{"formula": "Sc6YGa3N10", "sg": "Amm2", "xc": "PBEsol", "remark": "doubtful: the cell and its end members may not have kept one structure", "ΔH_mix relative to Sc₃Ga₂N₅ (I4/mmm) and Sc₃Y₂N₅ (I4/mmm) [meV atom⁻¹]": 46.93}